Simulation summary

[rev-vdW-DF2] RhCl on the Al/Rh-terminated (110) surface of RhAl at an initial Al(CH₃) coverage of 5.9 nm⁻², surface cell area 1.01 nm²: shortest Rh-Al distance (adsorbate Rh, surface Al) = 2.43 angstrom, nearest-neighbour distance from adsorbate Rh to surface Rh = 2.92 angstrom, internal Rh-Cl bond length of the adsorbate = 2.29 angstrom